Calculated properties

According to optB86b-vdW, Na5Al2 in R-3m has a formation energy of 0.10 eV/atom.
According to RPA@r2SCAN, cubic CaZrF6 in Fm-3m has a formation energy of -3.99 eV/atom.
At the HSE level, Zr2PtCuAl4 in Amm2 (remark: doubtful: it includes the strain energy of another functional's geometry) shows a formation energy of -0.74 eV/atom.
At the SevenNet-0 (machine-learned potential) level, HfPtPd2 in P4/mmm shows a formation energy of -0.97 eV/atom.